We ran r²SCAN on a (02-21) slab of Sc3IrZn2 [#164] and found that its surface formation energy is 1.64 J/m2.